First-principles data

Crystal; Symmetry; System; Theory; Energy release (−ΔE) on reactive uptake of H2 [eV per molecule]; First-step H2 uptake by mass [%]
Y3Pd; Pnma; species: H2; DFT (r2SCAN); 2.35; 1.08